First-principles data

orthorhombic Hf<sub>4</sub>Sb<sub>5</sub>Te<sub>3</sub> (Pmm2, #25) / r²SCAN / B<sub>0</sub>: 81 GPa
hexagonal BaMg<sub>3</sub>Zn<sub>2</sub> (P6/mmm, #191) / r²SCAN / formation enthalpy: -0.13 eV atom⁻¹
tetragonal HgZn<sub>2</sub>Be<sub>7</sub>Te<sub>10</sub> (001) (P-4m2, #115) / r2SCAN+rVV10 (remark: may be polar) / surface formation energy: 1.06 J m-2
monoclinic Cu<sub>2</sub>Mn<sub>3</sub>S<sub>4</sub> (Cc, #9), temperature: 300 / r²SCAN (remark: without scattering by spins) / r2SCAN Boltzmann-transport lattice thermal conductivity κ<sub>l</sub> along the best-conducting direction at 300 K: 2.47 W/(m·K) / lattice contribution to the thermal conductivity at 300 K (directional average, single isotope per element, r2SCAN + BTE): 2.14 W/(m·K) / lattice thermal conductivity κ<sub>a</sub> at 300 K from r2SCAN BTE calculations: 2.41 W/(m·K) / r2SCAN lattice thermal conductivity κ<sub>L</sub> in the b direction at 300 K from the phonon Boltzmann equation: 2.47 W/(m·K) / lattice thermal conductivity κ<sub>L</sub> in the c direction at 300 K from the phonon BTE with the r2SCAN functional: 1.53 W/(m·K)
hexagonal ScTa<sub>3</sub>O<sub>6</sub> (P-62m, #189) / r²SCAN / formation enthalpy: -2.90 eV atom⁻¹
orthorhombic TmPdSn (010) (Pnma, #62) / r²SCAN / surface formation energy: 1.21 J m-2
tetragonal Mg<sub>2</sub>CoH<sub>6</sub> (P4<sub>2</sub>/mnm, #136) / r²SCAN / magnetization M: 0.11 Bohr magnetons per atom
triclinic TlPbBi<sub>2</sub>NiNb<sub>3</sub>O<sub>13</sub> (P1, #1), temperature: 300 / r²SCAN (remark: without scattering by spins) / r2SCAN Boltzmann-transport lattice thermal conductivity κ<sub>l</sub> along the best-conducting direction at 300 K: 1.61 W/(m·K) / lattice contribution to the thermal conductivity at 300 K (directional average, single isotope per element, r2SCAN + BTE): 1.56 W/(m·K) / lattice thermal conductivity κ<sub>a</sub> at 300 K from r2SCAN BTE calculations: 1.61 W/(m·K) / r2SCAN lattice thermal conductivity κ<sub>L</sub> in the b direction at 300 K from the phonon Boltzmann equation: 1.58 W/(m·K) / lattice thermal conductivity κ<sub>L</sub> in the c direction at 300 K from the phonon BTE with the r2SCAN functional: 1.56 W/(m·K)
HgGe6SiSb2 (I-4m2) / Meep, on r2SCAN / wire-grid extinction ratio (ER) at λ = 365 nm: 52.1 dB / transmittance of the wire-grid polariser at a wavelength of 365 nm: 59 %
columbite-type CdV<sub>2</sub>O<sub>6</sub>, gap: G0W0, wavelength: 248, period: 100, width: 30, height: 150 / Meep, on r2SCAN+U with the gap of G₀W₀@r2SCAN / wire-grid extinction ratio (ER) at λ = 248 nm: 48.0 dB / transmittance of the wire-grid polariser at a wavelength of 248 nm: 40 %
monoclinic Cd<sub>4</sub>In<sub>8</sub>Sn<sub>4</sub>AsP<sub>15</sub> (010) (Cm, #8) / r2SCAN+rVV10 / surface formation energy: 0.83 J m-2
tetragonal HfTiNb<sub>3</sub>Tc (P4mm, #99) / GGA-PBEsol / formation enthalpy: -0.14 eV atom⁻¹
orthorhombic SnGeSeS (Pmc2<sub>1</sub>, #26), temperature: 900, bands: hse06, carriers: electrons, doping: 19 / AMSET without the carriers' screening of phonons (r2SCAN's bands fitted to HSE06's, with spin-orbit coupling) / electron mobility at 900 K (AMSET): 20 cm² V⁻¹ s⁻¹ / second-best-axis μ<sub>n</sub> at 900 K computed with AMSET: 23 cm² V⁻¹ s⁻¹ / relative contribution of polar optical phonons to electron scattering in the pure crystal at 900 K: 91 % / polar optical phonon scattering rate of electrons in the pure crystal at 900 K: 184.2 per ps / electron mobility at n = 10¹⁹ cm⁻³ and 900 K (AMSET): 19 cm² V⁻¹ s⁻¹ / AMSET n-type conductivity at 900 K for n = 10¹⁹ cm⁻³: 31 S/cm
Sc5Ta2B12 (P2/m) / r²SCAN / formation enthalpy: -0.89 eV atom⁻¹
triclinic TlSbS<sub>2</sub> (P-1, #2) / r²SCAN / G: 7 GPa / Young's modulus: 18 GPa
baryte (BaSO<sub>4</sub>) / r2SCAN+rVV10 / formation enthalpy: -2.51 eV atom⁻¹; vs measured: formation enthalpy -1423 kJ/mol (298 K)
Hf3TlN (Cmcm, No. 63), spin-orbit: if heavy / the Boltzmann equation for a metal (r2SCAN, scaled by Ziman's formula, with PBEsol's spin-orbit correction) / r2SCAN Ziman electron-phonon resistivity at 77 K, SOC-corrected where applicable: 6.76 μΩ cm
monoclinic Ba<sub>3</sub>P<sub>2</sub>S<sub>8</sub> (P2<sub>1</sub>/c, #14) / r2SCAN+rVV10 / density: 3.64 g cm⁻³ / energy relative to competing phases: -46 meV/atom / cohesive energy (E<sub>coh</sub>): 4.47 eV atom⁻¹
orthorhombic GeTe (Cmc2<sub>1</sub>, #36) / r2SCAN+D4 / density: 5.92 g cm⁻³ / energy relative to competing phases: 35 meV/atom; vs measured: GeTe (R3m): density 6.14 g/cm³
CaCo2B2 (Fddd) / r²SCAN / volume: 11.9 Å³/atom
tetragonal ScMgGaAl<sub>5</sub> (P4/mmm, #123) / GGA-PBEsol / density: 3.34 g cm⁻³ / energy relative to competing phases: 56 meV/atom / electronic density of states at the Fermi level N(E<sub>F</sub>): 0.38 per eV per atom
K3TaNb2B6O18 (Pc) / r²SCAN / magnetization M: 0.00 Bohr magnetons per atom
tetragonal MgAu<sub>2</sub>O<sub>4</sub> (100) (I4<sub>1</sub>/a, #88) / r²SCAN (remark: may be polar) / surface formation energy: 1.46 J m-2
cubic TiNbRu<sub>2</sub> (Fm-3m, #225), spin-orbit: if heavy / anisotropic Eliashberg theory in r2SCAN / T<sub>c</sub> (anisotropic Eliashberg, r2SCAN, any SOC correction included): 15.5 K